* LiRuRhGe in F-43m, No. 216: r2SCAN average volume per atom 12.6 Å^3/atom